First-principles data

formula & case & functional & remark & ¹H principal hyperfine coupling constant (smallest in magnitude) [MHz] & ¹H hyperfine parameter A$_2$ (principal values ordered by magnitude) [MHz] & ¹H principal hyperfine coupling constant (largest in magnitude) [MHz] \\
\hline
C-type yttrium oxide & ($\mathrm{H_{i}}$–$\mathrm{H_{i}}$) defect complex, charge -1, spin 1/2, about C3 symmetry, nucleus: H with 4 Y at 2.31 Å and 6 O at 2.54 to 2.59 Å, part of the defect, 4.17 Å from the atom with the most spin & hybrid DFT (HSE06) & this charge is never the stable one & -0.32 & -0.32 & 2.26 \\